Computed values

compound  symmetry  functional  remark  result
Ni2AuSn2  P3m1  HSE06 hybrid DFT  -  electronic density of states near the Fermi level (within about 0.2 eV) 0.275 states/eV per atom
Ni3ZnAl2  P4/mmm  SG4  -  atomic volume 11.7 Å³/atom
NbFe3  Pm-3m  r2SCAN meta-GGA  doubtful  atomic volume 12.9 Å³/atom
AgAlS2O8  C2/m  r²SCAN0  -  E_onset (α = 10 μm⁻¹) 9.543 eV; optical reflectivity at a wavelength of 589 nm 4.862 %; RI at 589 nm 1.566; optical extinction coefficient at a wavelength of 589 nm 0.000; RI at 193 nm 1.662; optical extinction coefficient at a wavelength of 193 nm 0.000